compound  case  method  remark  result
a-SiCN:H (21 at.% H, Si$_{46}$N$_{32}$C$_{26}$H$_{28}$)  one N2 molecule, at rest in the lowest-energy site of one cell, centered 2.36 Å from the nearest atom of the pristine glass, shortest contact N–H 2.20 Å  r²SCAN+rVV10  the glass is a bond-switching model; for the intact gas, which may also react with the glass  rigid-host harmonic ω$_{max}$ of the guest 2490 cm-1; 2nd highest guest harmonic frequency in the frozen-host approximation 150 cm-1; 3rd highest harmonic frequency of the guest (host atoms fixed) 120 cm-1; harmonic vibrational frequency of the guest's 4th highest mode with the glass atoms frozen 90 cm-1; harmonic vibrational frequency of the guest's 5th highest mode with the glass atoms frozen 70 cm-1; harmonic vibrational frequency of the guest's 6th highest mode with the glass atoms frozen 60 cm-1
Al$_{2}$O$_{3}$ in the amorphous state  one Ar atom, at rest in the lowest-energy site of one cell, centered 2.48 Å from the nearest atom of the pristine glass, shortest contact Ar–O 2.66 Å  r²SCAN+rVV10  a learned potential made the glass; bonds of the glass change; counted from a lower form of the glass  rigid-host harmonic ω$_{max}$ of the guest 230 cm-1; 2nd highest guest harmonic frequency in the frozen-host approximation 220 cm-1; 3rd highest harmonic frequency of the guest (host atoms fixed) 170 cm-1